DFT results

crystal & space group & functional & remark & result \\
\hline
MgPb4S3Se2 & R3m & HSE12 & - & electron effective mass 0.87 electron masses \\
Bi₅Ta₃In & P6/mmm, No. 191 & HSE & doubtful & density of states within about 0.2 eV of the Fermi level 0.422 states/eV per atom \\
nickel monosilicide & Pmmn, No. 59 & r²SCAN & - & longest distance from Ni to its first shell of neighbours 2.648 Å \\
magnesium metastannate & P4/mbm, No. 127 & r²SCAN & - & volume 11.8 Å³ per atom \\
HgCd₇S₆Se₂ & P3m1, No. 156 & SevenNet-0 (machine-learned potential) & - & shear modulus (Hill average) 13.22 GPa; Young's modulus (Hill average) 36.36 GPa; elastic constant C11 66.41 GPa; elastic constant C12 41.89 GPa; elastic constant C13 35.49 GPa; elastic constant C33 77.58 GPa \\
ZnCd₅S₅Te & P3m1, No. 156 & HSE & - & volume 26.1 Å³ per atom \\
C10H12Sb2O4 & P-1 & HSE06+D3 & - & theoretical band gap 4.45 eV \\
Ni₂In₂Co & I4mm, No. 107 & PBEsol+DMFT & - & largest lasting moment of a d shell in the paramagnet 0.941 μB; largest instantaneous moment of a d shell 1.602 μB; mass enhancement of the quasiparticles 2.371 \\